Calculated properties

Q: What does r²SCAN give for Hf2Cr3Fe (C2/m)?
A: The states at the Fermi level per eV per atom of its element (Hf 5d) is 0.42, the states at the Fermi level per eV per atom of its element (Cr 3d) is 0.60 and the states at the Fermi level per eV per atom of its element (Fe 3d) is 0.34.

Q: What does r²SCAN give for Co3Ge4 (Pnma)?
A: The volume is 13.5 Å³ per atom.

Q: What does r²SCAN give for WFe3Al2 (P4/mmm) (remark: metallic, and in good metals electrons carry most of the heat)?
A: The bulk over shear modulus is 1.65, the longitudinal sound speed is 5.59 km/s, the transverse sound speed is 3.24 km/s, the mean sound speed is 3.59 km/s, the Debye temperature is 457 K and the minimum lattice thermal conductivity is 1.2 W/(m K).

In experiments on Na4Zr2Si3O12 (R-3c), the formation enthalpy is -1519.3 kcal/mol, or -3.1373 eV/atom (298 K).
Q: What does r²SCAN give for NASICON-type Na4Zr2Si3O12?
A: The energy of formation is -2.98 eV per atom.

Task: estimate the r2SCAN+rVV10 result for C13H7CdNO5 (P-1).
Answer: shear modulus 10.4 GPa, Young's modulus 27.5 GPa, Poisson ratio 0.32, density 2.28 g/cm³, hydrostatic bulk modulus 13.6 GPa and universal anisotropy index 9.5

Task: estimate the r²SCAN result for Sr2AuIn2 (Amm2).
Answer: mean Bader basin volume (Sr) 21.0 Å³, mean Bader basin volume (Au) 33.1 Å³ and mean Bader basin volume (In) 37.0 Å³

Q: What does r²SCAN give for Zr5TiIr6 (C2/m)?
A: The resistivity times mean free path along worst axis is 47.3 ×10⁻¹⁶ Ω m².

Q: What does r²SCAN give for CuZnPu2O8 (Cmmm)?
A: The electron mass (along b) is 1.3 m_e, the electron mass (along a) is 1.8 m_e and the electron mass (along c) is 4.5 m_e.